orthorhombic AlGaIn₄P₃Sb₃ (Pmm2, no. 25) | TM | formation energy referenced to the Pmm2 phases of GaAl₅P₃Sb₃ and GaIn₅P₃Sb₃ -6.971 meV/atom